Simulation summary

Formula & Theory & Remark & Length of the Ta–N bond in the adsorbed state [Å] \\
\hline
Ta(CH$_{3}$O)$_{4}$(NH$_{2}$) adsorbed on the N termination of epsilon-TaN(10$\bar{1}$1) & rev-vdW-DF2 & a bond is so stretched that an adsorbate may be little more than its pieces; some starts fell apart, so it may be short-lived & 2.23 \\